- short-circuited Au(001)/BaTiO3(001)/Au(001) capacitor with a tetragonal P4mm film, 16 cation planes thick, ending in TiO2 below and BaO above, fcc Au strained to fit the film, abrupt single-domain model, polarized toward the top interface, planes counted from the interface that the polarization points away from: r²SCAN+rVV10 (remark: not checked against measurements) polar cation–anion offset (out of plane, cation plane no. 7) 0.15 angstrom, polar cation–anion offset (out of plane, cation plane no. 8) 0.13 angstrom, polar cation–anion offset (out of plane, cation plane no. 9) 0.15 angstrom, polar cation–anion offset (out of plane, cation plane no. 10) 0.13 angstrom, polar cation–anion offset (out of plane, cation plane no. 11) 0.15 angstrom, polar cation–anion offset (out of plane, cation plane no. 12) 0.13 angstrom
- short-circuited metal-ferroelectric-metal capacitor of P4mm PbTiO3(001) with SrO-terminated SrRuO3(001) as the metal, 13 cation planes thick, ending in TiO2, cubic perovskite SrRuO3 strained to fit the film, abrupt single-domain model, polarity named as it started, planes counted from the interface that the polarization points away from: r²SCAN+rVV10 (remark: not checked against measurements; the film lost most of its polarization as it relaxed) polar cation–anion offset (out of plane, cation plane no. 7) 0.07 angstrom, polar cation–anion offset (out of plane, cation plane no. 8) 0.07 angstrom, polar cation–anion offset (out of plane, cation plane no. 9) 0.07 angstrom, polar cation–anion offset (out of plane, cation plane no. 10) 0.07 angstrom, polar cation–anion offset (out of plane, cation plane no. 11) 0.07 angstrom, polar cation–anion offset (out of plane, cation plane no. 12) 0.07 angstrom
- short-circuited Pd(001)/PbTiO3(001)/Pd(001) capacitor with a tetragonal P4mm film, 17 cation planes thick, ending in PbO, fcc Pd strained to fit the film, abrupt single-domain model, planes counted from the interface that the polarization points away from: r²SCAN+rVV10 (remark: not checked against measurements) polar cation–anion offset (out of plane, cation plane no. 7) 0.40 angstrom, polar cation–anion offset (out of plane, cation plane no. 8) 0.30 angstrom, polar cation–anion offset (out of plane, cation plane no. 9) 0.40 angstrom, polar cation–anion offset (out of plane, cation plane no. 10) 0.30 angstrom, polar cation–anion offset (out of plane, cation plane no. 11) 0.40 angstrom, polar cation–anion offset (out of plane, cation plane no. 12) 0.30 angstrom
- wurtzite AlN(0001) film sandwiched between two Ta(110) electrodes under short-circuit boundary conditions, 8 cation planes thick, bcc Ta strained to fit the film, abrupt single-domain model, planes counted from the interface that the polarization points away from: r²SCAN+rVV10 (remark: not checked against measurements) polar cation–anion offset (out of plane, cation plane no. 7) 0.60 angstrom, polar cation–anion offset (out of plane, cation plane no. 8) 0.63 angstrom
- short-circuited NbN(111)/GaN(0001)/NbN(111) capacitor with a wurtzite film and Nb-terminated electrodes, 8 cation planes thick, rock-salt NbN strained to fit the film, single domain, planes counted from the interface that the polarization points away from: r²SCAN+rVV10 (remark: not checked against measurements; an interface reacted) polar cation–anion offset (out of plane, cation plane no. 7) 0.65 angstrom, polar cation–anion offset (out of plane, cation plane no. 8) -1.89 angstrom
- a shorted capacitor of wurtzite AlN (0001) between O-ended RuO2(101) electrodes, 8 cation planes thick, rutile RuO2 strained to fit the film, single domain, planes counted from the interface that the polarization points away from: r²SCAN+rVV10 (remark: not checked against measurements; an electrode reconstructed; an interface reacted) polar cation–anion offset (out of plane, cation plane no. 7) 0.57 angstrom, polar cation–anion offset (out of plane, cation plane no. 8) 0.57 angstrom
- wurtzite Al0.67Sc0.33N(0001) film sandwiched between two Al(111) electrodes under short-circuit boundary conditions, 8 cation planes thick, ordered alloy with zigzag chains of the rarer cation, fcc Al strained to fit the film, abrupt single-domain model, with 1 N added for each outermost cation at its top interface, polarized toward the top interface, planes counted from the interface that the polarization points away from: r²SCAN+rVV10 (remark: not checked against measurements; an electrode reconstructed) polar cation–anion offset (out of plane, cation plane no. 7) 0.48 angstrom, polar cation–anion offset (out of plane, cation plane no. 8) 0.47 angstrom
- short-circuited TiN(111)/Al0.67Sc0.33N(0001)/TiN(111) capacitor with a wurtzite film and Ti-terminated electrodes, 8 cation planes thick, ordered alloy with zigzag chains of the rarer cation, at +1% biaxial strain, rock-salt TiN strained to fit the film, abrupt single-domain model, planes counted from the interface that the polarization points away from: r²SCAN+rVV10 (remark: not checked against measurements) polar cation–anion offset (out of plane, cation plane no. 7) 0.50 angstrom, polar cation–anion offset (out of plane, cation plane no. 8) 0.53 angstrom
- slab of hexagonal wurtzite Al0.75Sc0.25N(0001) in contact on both sides with the B-terminated surface of short-circuited ZrB2(0001) electrodes, 8 cation planes thick, ordered alloy with zigzag chains of the rarer cation, AlB2-type ZrB2 strained to fit the film, abrupt single-domain model, planes counted from the interface that the polarization points away from: r²SCAN+rVV10 (remark: not checked against measurements) polar cation–anion offset (out of plane, cation plane no. 7) 0.57 angstrom, polar cation–anion offset (out of plane, cation plane no. 8) 0.59 angstrom
- wurtzite Al0.67Sc0.33N(0001) film sandwiched between two Pd(111) electrodes under short-circuit boundary conditions, t = 8 cation layers, ordered zigzag chains of minority cations, fcc Pd strained to film, monodomain, abrupt interfaces, layers numbered along +P: r²SCAN+rVV10 (remark: not checked against measurements) polar cation–anion offset (out of plane, cation plane no. 7) 0.49 angstrom, polar cation–anion offset (out of plane, cation plane no. 8) 0.54 angstrom
- wurtzite AlN(0001) film sandwiched between two Pd(110) electrodes under short-circuit boundary conditions, MFM stack with abrupt interfaces, single-domain FE of 8 cation layers, FCC palladium strained to the FE lattice, first layer at the contact with P directed away from the metal: r²SCAN+rVV10 (remark: not checked against measurements) polar cation–anion offset (out of plane, cation plane no. 7) 0.57 angstrom, polar cation–anion offset (out of plane, cation plane no. 8) 0.62 angstrom
- short-circuited metal-ferroelectric-metal capacitor of P4mm BaTiO3(001) with MoO2-terminated SrMoO3(001) as the metal, 17 cation planes thick, ending in BaO, cubic perovskite SrMoO3 strained to fit the film, abrupt single-domain model, planes counted from the interface that the polarization points away from: r²SCAN+rVV10 (remark: not checked against measurements) polar cation–anion offset (out of plane, cation plane no. 7) 0.08 angstrom, polar cation–anion offset (out of plane, cation plane no. 8) 0.10 angstrom, polar cation–anion offset (out of plane, cation plane no. 9) 0.08 angstrom, polar cation–anion offset (out of plane, cation plane no. 10) 0.10 angstrom, polar cation–anion offset (out of plane, cation plane no. 11) 0.08 angstrom, polar cation–anion offset (out of plane, cation plane no. 12) 0.09 angstrom